Within PW91, Nb3W3C5 (Cm) (+2.4% uniaxial strain along [100], other dimensions held) is found to have a density of electronic states g(E) within roughly 0.4 eV on either side of the Fermi level of 0.418 states/eV per atom.
rhombohedral CoNi3Si8 (R-3m) (uniaxial strain ∥ [100]: -1%) was studied in DFT (LDA), where its density of electronic states g(E) within roughly 0.4 eV on either side of the Fermi level equals 0.209 states/eV per atom, its ΔE vs. the undeformed cell equals 0.700 meV per atom and its uniaxial stress (+ tensile, − compressive) equals -1.754 GPa.